{"compound": "YNiC₂(100) surface", "space_group": "Amm2", "system": "outermost layer NiC₂, subsurface Y and, on the other side, outermost layer Y, subsurface NiC₂", "method": "DFT-r2SCAN", "mean surface energy [J/m²]": 1.89, "mean tensile surface stress averaged over directions [N/m]": 0.6}
{"compound": "Sr₃NF₃(210) surface", "space_group": "Pm-3m", "system": "outermost layer F (out of SrF₂), subsurface SrF (out of Sr₂NF) and SrF₂ and, on the other side, outermost layer SrN (out of Sr₂NF), subsurface SrF (out of SrF₂) and Sr₂NF", "method": "DFT-r2SCAN", "mean surface energy [J/m²]": 0.67, "empty surface states below conduction bottom [eV]": 0.82, "mean tensile surface stress averaged over directions [N/m]": 0.8}
{"compound": "Y₃Mg₂Ir₂PtZn(011) surface", "space_group": "Amm2", "system": "outermost layer YMgPt, subsurface Zn and, on the other side, outermost layer Mg, subsurface Ir", "method": "DFT-r2SCAN", "mean surface energy [J/m²]": 1.30, "mean tensile surface stress averaged over directions [N/m]": 0.8}
{"compound": "ScAuAl(11-22) surface", "space_group": "P-62c", "system": "outermost layer half a layer of Au, subsurface Au and Sc and, on the other side, outermost layer half a layer of Au, subsurface AuAl", "method": "DFT-r2SCAN", "mean surface energy [J/m²]": 1.49, "mean tensile surface stress averaged over directions [N/m]": 1.3}
{"compound": "Ca₃CoRhO₆(10-11) surface", "space_group": "R-3c", "system": "outermost layer Ca, subsurface O and, on the other side, outermost layer O, subsurface CaCo", "method": "DFT-r2SCAN", "mean surface energy [J/m²]": 1.19, "mean tensile surface stress averaged over directions [N/m]": -0.2}
{"compound": "HfTiPd₂Cu₂In₂(100) surface", "space_group": "P-4m2", "system": "outermost layer TiPdCuIn, subsurface HfPdCuIn and, on the other side, outermost layer HfPdCuIn, subsurface TiPdCuIn", "method": "DFT-r2SCAN", "mean surface energy [J/m²]": 1.59, "mean tensile surface stress averaged over directions [N/m]": 2.3}
{"compound": "ZrVSi(101) surface", "space_group": "P4/nmm", "system": "outermost layer half a layer of Zr, subsurface Zr and, on the other side, outermost layer half a layer of Zr, subsurface V", "method": "DFT-r2SCAN", "mean surface energy [J/m²]": 2.74, "mean tensile surface stress averaged over directions [N/m]": 1.0}
{"compound": "Ag₂InBSe₄(101) surface", "space_group": "I-4", "system": "outermost layer Ag, subsurface Se and, on the other side, outermost layer Se, subsurface B, Se and In", "method": "DFT-r2SCAN", "mean surface energy [J/m²]": 0.25, "mean tensile surface stress averaged over directions [N/m]": 0.3}
{"compound": "Mg₄CuGa(101) surface", "space_group": "I422", "system": "outermost layer half a layer of Mg, subsurface Ga and, on the other side, outermost layer half a layer of Mg, subsurface Mg and Cu", "method": "DFT-r2SCAN", "mean surface energy [J/m²]": 0.98, "mean tensile surface stress averaged over directions [N/m]": 1.1}
{"compound": "Zr₅GaSn₃(0001) surface", "space_group": "P6₃/mcm", "system": "outermost layer Zr (out of Zr₂Ga), subsurface Zr₃Sn₃ and, on the other side, outermost layer ZrGa (out of Zr₂Ga), subsurface Zr₃Sn₃", "method": "DFT-r2SCAN", "mean surface energy [J/m²]": 1.70, "mean tensile surface stress averaged over directions [N/m]": 1.4}
{"compound": "Ho3Mn3Ga2Si", "space_group": "P-62m", "system": "(0001) surface, ending in Ho3Si over Mn3Ga2 and, on the other side, ending in Mn3Ga2 over Ho3Si", "method": "DFT-r2SCAN", "mean surface energy [J/m²]": 1.59, "mean tensile surface stress averaged over directions [N/m]": 0.6}
{"compound": "pseudocubic Si₃P₄(111) surface", "space_group": "P-43m", "system": "outermost layer P, subsurface 3 P and, on the other side, outermost layer 3 Si, subsurface 3 P", "method": "DFT-r2SCAN", "mean surface energy [J/m²]": 0.95, "mean tensile surface stress averaged over directions [N/m]": 0.4}
{"compound": "LaPt₅(10-11) surface", "space_group": "P6/mmm", "system": "outermost layer Pt, subsurface Pt and LaPt₂ and, on the other side, outermost layer Pt, subsurface LaPt₂", "method": "DFT-r2SCAN", "mean surface energy [J/m²]": 1.84, "mean tensile surface stress averaged over directions [N/m]": 1.9}
{"compound": "Tb₄FeGa₁₂(100) surface", "space_group": "Im-3m", "system": "outermost layer Ga, subsurface Tb₄Ga₂ and, on the other side, outermost layer FeGa₈, subsurface Ga", "method": "DFT-r2SCAN", "mean surface energy [J/m²]": 1.19, "mean tensile surface stress averaged over directions [N/m]": 0.8}
{"compound": "Ag2InAlTe4", "space_group": "I-4", "system": "(110) surface, ending in AgAlTe2 over Te and, on the other side, ending in Te over AgIn", "method": "r²SCAN+rVV10", "mean surface energy [J/m²]": 0.41, "mean tensile surface stress averaged over directions [N/m]": 0.6}
{"compound": "Ti₆In₂O(001) surface", "space_group": "C2/m", "system": "outermost layer O, subsurface TiIn and, on the other side, outermost layer TiIn, subsurface 2 Ti", "method": "DFT-r2SCAN", "mean surface energy [J/m²]": 1.59, "mean tensile surface stress averaged over directions [N/m]": 0.7}
{"compound": "CaAu₃Al₇(11-23) surface", "space_group": "R-3c", "system": "outermost layer Ca, subsurface Al and, on the other side, outermost layer Al, subsurface Al and 2 Al", "method": "DFT-r2SCAN", "mean surface energy [J/m²]": 1.14, "mean tensile surface stress averaged over directions [N/m]": 1.0}
{"compound": "RhSi₃P₃(100) surface", "space_group": "P2₁", "system": "outermost layer Si₂P, subsurface P and, on the other side, outermost layer Si, subsurface P, P, Si and Si", "method": "DFT-r2SCAN", "mean surface energy [J/m²]": 1.40, "mean tensile surface stress averaged over directions [N/m]": -0.1}
{"compound": "Sc3O", "space_group": "P63/mcm", "system": "(10-10) surface, ending in ScO over Sc and, on the other side, ending in Sc over Sc", "method": "DFT-r2SCAN", "mean surface energy [J/m²]": 1.38, "mean tensile surface stress averaged over directions [N/m]": 1.4}
{"compound": "Cd₃BeS₄(110) surface", "space_group": "I-42m", "system": "outermost layer S, subsurface 2 Cd and, on the other side, outermost layer CdBeS₂, subsurface S", "method": "DFT-r2SCAN", "mean surface energy [J/m²]": 0.50, "filled surface states above valence top [eV]": 0.14, "mean tensile surface stress averaged over directions [N/m]": 0.2}
{"compound": "anti-Ruddlesden-Popper Sr4P2O", "space_group": "I4/mmm", "system": "(101) surface, ending in SrO over Sr and, on the other side, ending in Sr over P", "method": "r²SCAN+rVV10", "mean surface energy [J/m²]": 0.75, "empty surface states below conduction bottom [eV]": 0.39, "mean tensile surface stress averaged over directions [N/m]": 0.5}
{"compound": "Gd₃ScO(100) surface", "space_group": "Pm-3m", "system": "outermost layer Gd₂O, subsurface GdSc and, on the other side, outermost layer GdSc, subsurface Gd₂O", "method": "DFT-r2SCAN", "mean surface energy [J/m²]": 0.97, "mean tensile surface stress averaged over directions [N/m]": 1.2}
{"compound": "Sm₃Ir₂Si₂(001) surface", "space_group": "Cmcm", "system": "outermost layer SmIr, subsurface Sm and, on the other side, outermost layer Sm, subsurface Si", "method": "DFT-r2SCAN", "mean surface energy [J/m²]": 1.37, "mean tensile surface stress averaged over directions [N/m]": 1.8}
{"compound": "Ta₃PdCu(001) surface", "space_group": "I4mm", "system": "outermost layer Cu, subsurface Ta and, on the other side, outermost layer Pd, subsurface Ta", "method": "DFT-r2SCAN", "mean surface energy [J/m²]": 2.14, "mean tensile surface stress averaged over directions [N/m]": 2.2}
{"compound": "LaRhAs(101) surface", "space_group": "I4₁md", "system": "outermost layer La, subsurface Rh and, on the other side, outermost layer La, subsurface As", "method": "DFT-r2SCAN", "mean surface energy [J/m²]": 1.23, "mean tensile surface stress averaged over directions [N/m]": 1.0}
{"compound": "Ba₂AgMoO₆(001) surface", "space_group": "C2/m", "system": "outermost layer Ag, subsurface O and, on the other side, outermost layer O, subsurface Ba", "method": "DFT-r2SCAN", "mean surface energy [J/m²]": 0.68, "mean tensile surface stress averaged over directions [N/m]": 0.1}
{"compound": "calcium digermanide(10-11) surface", "space_group": "P6₃mc", "system": "outermost layer Ca, subsurface Ge and, on the other side, outermost layer Ge, subsurface Ge and Ge", "method": "DFT-r2SCAN", "mean surface energy [J/m²]": 0.85, "mean tensile surface stress averaged over directions [N/m]": 0.9}
{"compound": "Li₂Nd₂Si₃(010) surface", "space_group": "Cmcm", "system": "outermost layer half a layer of Nd, subsurface 2 Li and, on the other side, outermost layer half a layer of Nd, subsurface 2 Si", "method": "DFT-r2SCAN", "mean surface energy [J/m²]": 1.16, "mean tensile surface stress averaged over directions [N/m]": 0.8}
{"compound": "Fe₁₁O₁₂(010) surface", "space_group": "P-1", "system": "outermost layer Fe₃O₄, subsurface Fe₄O₃ and, on the other side, outermost layer Fe₄O₃, subsurface O", "method": "r²SCAN+U", "mean surface energy [J/m²]": 0.81, "mean tensile surface stress averaged over directions [N/m]": 2.5}
{"compound": "CaMg₃(CO₃)₄(11-23) surface", "space_group": "R32", "system": "outermost layer O, subsurface 2 O and C and, on the other side, outermost layer O, subsurface 2 O, O and Ca", "method": "DFT-r2SCAN", "mean surface energy [J/m²]": 0.77, "filled surface states above valence top [eV]": 0.81, "empty surface states below conduction bottom [eV]": 0.20, "mean tensile surface stress averaged over directions [N/m]": 0.7}
{"compound": "HfMnSi(100) surface", "space_group": "Pnma", "system": "outermost layer Hf, subsurface Hf and, on the other side, outermost layer Mn, subsurface Si", "method": "DFT-r2SCAN", "mean surface energy [J/m²]": 2.55, "mean tensile surface stress averaged over directions [N/m]": 1.4}
{"compound": "NaLi₂Ru₆O₁₂(11-20) surface", "space_group": "P-6", "system": "outermost layer NaLi (out of NaLi₂), subsurface O and, on the other side, outermost layer Li (out of NaLi₂), subsurface O", "method": "DFT-r2SCAN", "mean surface energy [J/m²]": 1.40, "mean tensile surface stress averaged over directions [N/m]": -0.3}